First-principles data

[DFT (PBEsol)] SrAl (Cmcm, no. 63): lowest q = 0 optical phonon frequency ν_opt (minus sign if imaginary) = 92.06 cm^-1
[DFT (PBEsol)] SrCa3O4 (Pm-3m), +1% biaxial strain in the (001) plane: lowest q = 0 optical phonon frequency ν_opt (minus sign if imaginary) = 144.6 cm^-1, mean high-frequency relative permittivity = 3.867, mean long-wavelength refractive index = 1.966, signed birefringence (nε − nω) = 0.004